DFT results

With r2SCAN+rVV10, we obtain for a tetragonal P4mm PbTiO3(001) ferroelectric capacitor with Pt(001) electrodes under short-circuit boundary conditions (13 cation planes thick, ending in PbO, fcc Pt strained to fit the film, abrupt single-domain model, at the interface that the polarization points away from) (remark: not checked against measurements) an areal density of contacts from the film's O to the electrode's Pt of 6.6 per nm², a shortest length of contacts from the film's O to the electrode's Pt of 1.99 Å, a mean length of contacts from the film's O to the electrode's Pt of 1.99 Å, an areal density of contacts from the film's Pb to the electrode's Pt of 6.6 per nm², a shortest length of contacts from the film's Pb to the electrode's Pt of 2.75 Å and a mean length of contacts from the film's Pb to the electrode's Pt of 2.75 Å.